r2SCAN+SOC gives tetragonal RuPdSi₂ (space group P4/mmm, no. 123) a DOS near EF (about ±0.2 eV) of 0.391 states/eV per atom, a mean Fermi velocity ⟨vF⟩ of 5.522 10⁵ m/s, a VRH shear modulus G of 52.37 GPa, an aggregate Young's modulus Y (VRH) of 145.0 GPa, a c11 of 326.1 GPa and a c12 of 144.7 GPa. DFT (PBEsol) gives tetragonal diplatinum silicide (at p = 2.5 GPa) (remark: without LO-TO splitting) a highest-frequency Γ mode without LO–TO splitting of 353 cm⁻¹. DFT (PBE) gives GaAlBP3 (space group P3m1) a cell volume per atom of 18.0 A^3/atom. DFT-LDA predicts that monoclinic Na₂In₂SeS₃ (space group Cm, no. 8) has a directionally averaged hole effective mass (harmonic mean) of 0.734 m₀ and an alloy formation enthalpy from the R3̄m parent compounds NaInS₂ and NaInSe₂ of 6.276 meV/atom.